Crystal  Symmetry  System  Functional  Volume [Å³ per atom]
orthorhombic Au<sub>2</sub>In<sub>6</sub>Pd<sub>3</sub>Pt  Immm  -  DFT-PBEsol  18
AgMnInTe3  P1  +1.5% biaxial strain in the (100) plane  DFT (r2SCAN)  34